Calculations on monoclinic SnHg2GeAs2P2 (#5) with DFT-HSE06 yield a mixing enthalpy with respect to I-4 Hg2SnGeP4 and I-4 Hg2SnGeAs4 of 7.971 meV per atom.